Calculated properties

Calculations on molybdenum incorporated on the magnesium sublattice (Mo<sub>Mg</sub>) in ordered Mg<sub>0.75</sub>Cd<sub>0.25</sub>Te (space group P-43m) (chemically ordered alloy) with HSE06 yield a zero phonon line (electron capture at charge +1) of 1.53 eV, a relaxation energy (electron capture at charge +1) of 0.37 eV, a mean phonon energy (electron capture at charge +1) of 20 meV, a lower bound on the Huang Rhys factor (electron capture at charge +1) of 18.8, a classical barrier to nonradiative capture (electron capture at charge +1) of 0.91 eV and an emission peak if radiative (electron capture at charge +1) of 1.16 eV.
Calculations on a ruthenium interstitial (Ru<sub>i</sub>) in zinc-blende ZnS with r2SCAN with HSE06 band edges (remark: a lower state may be missing) yield a zero phonon line (electron capture at charge +2) of 2.06 eV, a relaxation energy (electron capture at charge +2) of 0.54 eV, a mean phonon energy (electron capture at charge +2) of 27 meV, a lower bound on the Huang Rhys factor (electron capture at charge +2) of 20.1, a classical barrier to nonradiative capture (electron capture at charge +2) of 1.08 eV and an emission width at 300 K (electron capture at charge +2) of 0.41 eV.
With DD-RSH-CAM, we obtain for a chromium interstitial (Cr<sub>i</sub>) in Al<sub>7</sub>BN<sub>8</sub> (space group Cm) (chemically ordered alloy) (remark: a lower state may be missing; this method missed its lab check on levels) a zero phonon line (hole capture at charge 0) of 3.66 eV, a relaxation energy (hole capture at charge 0) of 1.29 eV, an emission peak if radiative (hole capture at charge 0) of 2.37 eV and an emission width at 300 K (hole capture at charge 0) of 0.73 eV.
With DD-RSH-CAM, we obtain for sodium incorporated on the aluminum sublattice (Na<sub>Al</sub>) in luzonite-type Ga<sub>0.75</sub>Al<sub>0.25</sub>As (chemically ordered alloy) a zero phonon line (electron capture at charge -1) of 1.09 eV, a relaxation energy (electron capture at charge -1) of 0.24 eV, a mean phonon energy (electron capture at charge -1) of 19 meV, a lower bound on the Huang Rhys factor (electron capture at charge -1) of 12.7, a classical barrier to nonradiative capture (electron capture at charge -1) of 0.78 eV and an emission peak if radiative (electron capture at charge -1) of 0.86 eV.
Calculations on tantalum incorporated on the aluminum sublattice (Ta<sub>Al</sub>) in ordered AlSb<sub>0.75</sub>As<sub>0.25</sub> (space group P-43m) (chemically ordered alloy) with r2SCAN+rVV10 with HSE06 band edges yield a zero phonon line (electron capture at charge +1) of 0.86 eV, a relaxation energy (electron capture at charge +1) of 0.08 eV and an emission width at 300 K (electron capture at charge +1) of 0.15 eV.
With DD-RSH-CAM, we obtain for interstitial Fe in rhombohedral BaTiO3 (space group R3m) (remark: a lower state may be missing; a charge may not be stable; this method missed its lab check on levels) a zero phonon line (hole capture at charge +2) of 2.61 eV, a relaxation energy (hole capture at charge +2) of 1.65 eV, a mean phonon energy (hole capture at charge +2) of 65 meV, a lower bound on the Huang Rhys factor (hole capture at charge +2) of 25.5, a classical barrier to nonradiative capture (hole capture at charge +2) of 0.14 eV and an emission peak if radiative (hole capture at charge +2) of 0.96 eV.
Calculations on silver incorporated on the aluminum sublattice (Ag<sub>Al</sub>) in YAl<sub>3</sub>N<sub>4</sub> (space group Cm) (ordered alloy, Wyckoff position 2a, coordinated by 4 N at an average distance of 1.96 Å) with DD-RSH-CAM yield a zero phonon line (electron capture at charge -1) of 2.49 eV, a relaxation energy (electron capture at charge -1) of 0.57 eV, a mean phonon energy (electron capture at charge -1) of 69 meV, a lower bound on the Huang Rhys factor (electron capture at charge -1) of 8.3, a classical barrier to nonradiative capture (electron capture at charge -1) of 1.62 eV and an emission peak if radiative (electron capture at charge -1) of 1.92 eV.
Calculations on iridium incorporated on the tungsten sublattice (Ir<sub>W</sub>) in WO<sub>3</sub> (space group P2<sub>1</sub>/c) with DD-RSH-CAM yield a zero phonon line (hole capture at charge -1) of 2.00 eV, a relaxation energy (hole capture at charge -1) of 0.87 eV, a mean phonon energy (hole capture at charge -1) of 89 meV, a classical barrier to nonradiative capture (hole capture at charge -1) of 0.37 eV, an emission peak if radiative (hole capture at charge -1) of 1.13 eV and an emission width at 300 K (hole capture at charge -1) of 0.68 eV.
Calculations on copper incorporated on the bismuth sublattice (Cu<sub>Bi</sub>) in Aurivillius-phase SrBi<sub>2</sub>Ta<sub>2</sub>O<sub>9</sub> (space group Cmc2<sub>1</sub>) with HSE06 (remark: a charge may not be stable; this method missed its lab check on levels) yield a zero phonon line (electron capture at charge 0) of 2.64 eV, a relaxation energy (electron capture at charge 0) of 1.23 eV, a mean phonon energy (electron capture at charge 0) of 68 meV, a lower bound on the Huang Rhys factor (electron capture at charge 0) of 18.1, a classical barrier to nonradiative capture (electron capture at charge 0) of 0.41 eV and an emission peak if radiative (electron capture at charge 0) of 1.41 eV.
With r2SCAN+rVV10 with HSE06 band edges, we obtain for chlorine incorporated on the antimony sublattice (Cl<sub>Sb</sub>) in ordered AlSb<sub>0.5</sub>As<sub>0.5</sub> (space group P-4m2) (chemically ordered alloy) a zero phonon line (hole capture at charge +1) of 0.76 eV, a relaxation energy (hole capture at charge +1) of 0.78 eV, a mean phonon energy (hole capture at charge +1) of 22 meV, a lower bound on the Huang Rhys factor (hole capture at charge +1) of 35.2 and a classical barrier to nonradiative capture (hole capture at charge +1) of 0.00 eV.
Calculations on interstitial Ta in rhombohedral Bi2Se3 (space group R-3m) with r2SCAN+rVV10 with HSE06 band edges (remark: a lower state may be missing; an unsure finite-size correction; a charge may not be stable; this method missed its lab check on levels) yield a zero phonon line (hole capture at charge +4) of 0.44 eV and a relaxation energy (hole capture at charge +4) of 0.20 eV.
Calculations on tin incorporated on the sulfur sublattice (Sn<sub>S</sub>) in galena (PbS) (space group Fm-3m) with r2SCAN+rVV10 with HSE06 band edges (remark: a lower state may be missing; a charge may not be stable; this method missed its lab check on levels) yield a zero phonon line (electron capture at charge -1) of 0.43 eV.